First-principles data

Formula & System & Theory & Remark & Result \\
\hline
(CH$_3$)$_3$CNH$_2$* on Ru(0001) with C5H5 preadsorbed at 1.9 nm⁻² & A = 1.59 nm² & rev-vdW-DF2 & - & q$_{ads}$ (Bader) 0.06 e; adsorption-induced work function shift Δφ -0.47 eV; upper end of the adsorbate's harmonic vibrational spectrum 3313 cm⁻¹ \\
atomic H adsorbed on Si-terminated C54-TiSi2(111) precovered with 13.2 H per nm² & A = 1.82 nm² & rev-vdW-DF2 & the surface itself rearranges; the layer rearranges into a lower form than its reference; the layer has a lower arrangement that the search missed; the search may have missed a lower arrangement of the layer; may include a further rebuilding of the surface & q$_{ads}$ (Bader) -0.63 e; adsorption-induced work function shift Δφ 0.07 eV; upper end of the adsorbate's harmonic vibrational spectrum 1988 cm⁻¹ \\
SiH2Cl adsorbed on Si-terminated Mo3Si(110) precovered with 14.8 F per nm² & 1.35 nm² cell & rev-vdW-DF2 & the surface itself rearranges; the layer rearranges into a lower form than its reference; the layer has a lower arrangement that the search missed; may include a further rebuilding of the surface & q$_{ads}$ (Bader) -0.05 e; adsorption-induced work function shift Δφ -0.19 eV; upper end of the adsorbate's harmonic vibrational spectrum 2222 cm⁻¹ \\
XeF$_2$ on clean Pd(111) & 0.95 intact molecules per nm² & r2SCAN+rVV10 & at best metastable, as a reacted form is lower in r2SCAN+rVV10 & adsorbate net charge from Bader analysis -0.27 e; ΔWF on adsorption 0.58 eV \\
cyclo-CCCHCHCH adsorbed on the Si/Ti-terminated Ti$_5$Si$_3$(0001) surface & - & rev-vdW-DF2 & the program warned about an electronic state & q$_{ads}$ (Bader) -1.78 e; ΔΦ (after minus before adsorption) at one adsorbate per 1.44 nm² -0.30 eV; upper end of the adsorbate's harmonic vibrational spectrum 3134 cm⁻¹ \\
adsorbed cyclo-C(O)CCH$_2$CHCHCCHCH on the (100) surface of rhodium & - & rev-vdW-DF2 & - & q$_{ads}$ (Bader) -0.82 e; ΔΦ (after minus before adsorption) at one adsorbate per 1.16 nm² -0.84 eV; upper end of the adsorbate's harmonic vibrational spectrum 3075 cm⁻¹ \\
InMe3 adsorbed on Ge(111), with one Cl on each top Ge atom & 0.80 intact molecules per nm² & r2SCAN+rVV10 & - & adsorbate net charge from Bader analysis 0.02 e; change in vacuum level on adsorption 0.05 eV \\
AlH3(N(CH3)3) adsorbed on Al-terminated Al3Ti(110) precovered with 6.4 I per nm² & 1.4 nm² cell & rev-vdW-DF2 & an adsorbed state may be short-lived; the layer has a lower arrangement that the search missed & q$_{ads}$ (Bader) -0.10 e; adsorption-induced work function shift Δφ -1.06 eV; upper end of the adsorbate's harmonic vibrational spectrum 3061 cm⁻¹ \\
CH$_2$N(CH)CH$_2$CH$_2$N on the Co/Si-terminated (110) surface of CoSi$_2$ & - & rev-vdW-DF2 & - & q$_{ads}$ (Bader) -2.70 e; ΔΦ (after minus before adsorption) at one adsorbate per 1.21 nm² -0.93 eV; upper end of the adsorbate's harmonic vibrational spectrum 3039 cm⁻¹ \\
NF3 adsorbed on bare monoclinic HfO2(001) & coverage 0.95 per nm², intact & r2SCAN+rVV10 & the surface is metastable, as it has a lower form; at best metastable, as a reacted form is lower in r2SCAN+rVV10 & adsorbate net charge from Bader analysis -0.03 e; change in vacuum level on adsorption -0.54 eV \\
Ni(PF$_3$)* on Al-terminated NiAl(100) & - & rev-vdW-DF2 & - & q$_{ads}$ (Bader) -2.03 e; ΔΦ (after minus before adsorption) at one adsorbate per 1.0 nm² 0.72 eV; upper end of the adsorbate's harmonic vibrational spectrum 815 cm⁻¹ \\
Ni(tmeda)Cl2 adsorbed on Ni/Si-terminated NiSi(111) precovered with 5.2 CH3 per nm² & 1.54 nm² cell, tmeda: tetramethylethylenediamine & rev-vdW-DF2 & - & q$_{ads}$ (Bader) -0.10 e; adsorption-induced work function shift Δφ -1.48 eV; upper end of the adsorbate's harmonic vibrational spectrum 3087 cm⁻¹ \\
BCl$_3$ on unpassivated TiC(100) & 0.82 intact molecules per nm² & r2SCAN+rVV10 & - & adsorbate net charge from Bader analysis -0.14 e; ΔWF on adsorption 0.53 eV \\
pyridine adsorbed on fluorinated α-Al2O3(0001), with 5.1 terminal F and 5.1 bridging F per nm² & 0.73 intact molecules per nm² & r2SCAN+rVV10 & a bond of the surface opens & adsorbate net charge from Bader analysis 0.08 e; change in vacuum level on adsorption -1.61 eV \\
H adsorbed as a single atom on CoSi(100) with Co/Si termination and 3.4 CO units per nm² preadsorbed & A = 1.17 nm² & rev-vdW-DF2 & - & q$_{ads}$ (Bader) -0.48 e; adsorption-induced work function shift Δφ 0.03 eV; upper end of the adsorbate's harmonic vibrational spectrum 1358 cm⁻¹ \\
atomic F adsorbed on Al-terminated RuAl(100) precovered with 14.9 F per nm² & 1.07 nm² cell & rev-vdW-DF2 & the surface itself rearranges; the layer rearranges into a higher form than its reference, and a lower one may exist & q$_{ads}$ (Bader) -0.91 e; adsorption-induced work function shift Δφ -0.21 eV; upper end of the adsorbate's harmonic vibrational spectrum 386 cm⁻¹ \\
Al(CH3)2 adsorbed on Al/Sc-terminated Al3Sc(111) precovered with 8.6 Cl per nm² & 1.16 nm² cell & rev-vdW-DF2 & the layer rearranges into a higher form than its reference, and a lower one may exist & q$_{ads}$ (Bader) 0.86 e; adsorption-induced work function shift Δφ -0.14 eV; upper end of the adsorbate's harmonic vibrational spectrum 3012 cm⁻¹ \\
SiH2(NEt2)2 adsorbed on bare Cu2O(111) & 0.81 intact molecules per nm² & r2SCAN+rVV10 & at best metastable, as a reacted form is lower in r2SCAN+rVV10 & adsorbate net charge from Bader analysis 0.24 e; change in vacuum level on adsorption -0.76 eV \\
Si* on Ni-terminated delta-Ni$_2$Si(100), axes b < a < c, pre-covered by 3.8 SiCl*/nm² & A = 1.05 nm² & rev-vdW-DF2 & - & q$_{ads}$ (Bader) 0.22 e; adsorption-induced work function shift Δφ -0.03 eV; upper end of the adsorbate's harmonic vibrational spectrum 304 cm⁻¹ \\
RuCl2(CO)3 adsorbed on Ru/Si-terminated CsCl-type RuSi(110) precovered with 3.1 N(CH3)2 per nm² & A = 0.97 nm² & rev-vdW-DF2 & the surface itself rearranges & q$_{ads}$ (Bader) -1.37 e; adsorption-induced work function shift Δφ 1.14 eV; upper end of the adsorbate's harmonic vibrational spectrum 2009 cm⁻¹ \\
SiF$_4$ on clean Al(111) & 0.91 intact molecules per nm² & r2SCAN+rVV10 & some Bader basins are ill defined & adsorbate net charge from Bader analysis -0.06 e \\
AlH3(N(CH3)3) adsorbed on Al-terminated γ-TiAl(110) precovered with 8.8 CH3 per nm² & A = 1.37 nm² & rev-vdW-DF2 & the surface itself rearranges; the layer rearranges into a lower form than its reference; it may split as it lands; the search may have missed a lower arrangement of the layer; may include a further rebuilding of the surface; the layer is metastable & q$_{ads}$ (Bader) -0.93 e; adsorption-induced work function shift Δφ -0.79 eV; upper end of the adsorbate's harmonic vibrational spectrum 3074 cm⁻¹ \\
atomic Cl adsorbed on Al-terminated Al3Ta(110) precovered with 17.2 Al per nm² & 1.4 nm² cell & rev-vdW-DF2 & - & q$_{ads}$ (Bader) -0.89 e; adsorption-induced work function shift Δφ 0.00 eV; upper end of the adsorbate's harmonic vibrational spectrum 224 cm⁻¹ \\
CCHCHCHC adsorbed on Ir(111) precovered with 3.9 N per nm² & 1.03 nm² cell & rev-vdW-DF2 & - & q$_{ads}$ (Bader) -0.49 e; adsorption-induced work function shift Δφ -0.81 eV; upper end of the adsorbate's harmonic vibrational spectrum 3095 cm⁻¹ \\
CH$_3$ on F/Mo(321) at an F precoverage of 10.8 atoms/nm² & A = 1.11 nm² & rev-vdW-DF2 & - & q$_{ads}$ (Bader) -0.34 e; adsorption-induced work function shift Δφ 0.06 eV; upper end of the adsorbate's harmonic vibrational spectrum 3000 cm⁻¹ \\
atomic I adsorbed on Si-terminated tetragonal MoSi$_2$(112) precovered with 6.5 I per nm² & A = 1.24 nm² & rev-vdW-DF2 & the surface itself rearranges; the layer rearranges into a higher form than its reference, and a lower one may exist; the layer has a lower arrangement that the search missed & q$_{ads}$ (Bader) -0.30 e; adsorption-induced work function shift Δφ -0.20 eV; upper end of the adsorbate's harmonic vibrational spectrum 136 cm⁻¹ \\
MeOH adsorbed on α-quartz SiO2(10-10) with 7.6 vicinal silanols per nm² & 0.76 intact molecules per nm² & r2SCAN+rVV10 & - & adsorbate net charge from Bader analysis 0.04 e; change in vacuum level on adsorption -0.24 eV \\
SiHCl3 adsorbed on Si-terminated NbSi2(10-12) precovered with 11.7 F per nm² & 1.53 nm² cell & rev-vdW-DF2 & the surface itself rearranges; the layer rearranges into a lower form than its reference; may include a further rebuilding of the surface & q$_{ads}$ (Bader) 0.03 e; adsorption-induced work function shift Δφ 0.03 eV; upper end of the adsorbate's harmonic vibrational spectrum 2217 cm⁻¹ \\
Si$_3$H$_8$ adsorbed on Si-terminated MnP-structured RhSi(011) (b < a < c) precovered with 8.8 Cl nm⁻² & A = 1.58 nm² & rev-vdW-DF2 & - & q$_{ads}$ (Bader) 0.42 e; adsorption-induced work function shift Δφ -0.39 eV; upper end of the adsorbate's harmonic vibrational spectrum 2183 cm⁻¹ \\
Sn(NMe2)4 adsorbed on bare β-Si3N4(0001) & 0.67 intact molecules per nm² & r2SCAN+rVV10 & the surface is metastable, as it has a lower form & adsorbate net charge from Bader analysis -0.22 e; change in vacuum level on adsorption -1.62 eV \\
SiH3(NMe2) adsorbed on bare anatase TiO2(001) & 0.78 intact molecules per nm² & r2SCAN+rVV10 & the real surface's reconstruction is left out; the surface is metastable, as it has a lower form & adsorbate net charge from Bader analysis 0.34 e; change in vacuum level on adsorption -0.19 eV \\
Cu(cyclo[CH2CH2CHCHCH2CHCHCH])(hfac) adsorbed on Al/Cu-terminated θ-CuAl2(101) & hfac: hexafluoroacetylacetonate & rev-vdW-DF2 & a bond is so stretched that an adsorbate may be little more than its pieces & q$_{ads}$ (Bader) -2.72 e; ΔΦ (after minus before adsorption) at one adsorbate per 1.88 nm² -0.08 eV; upper end of the adsorbate's harmonic vibrational spectrum 3092 cm⁻¹ \\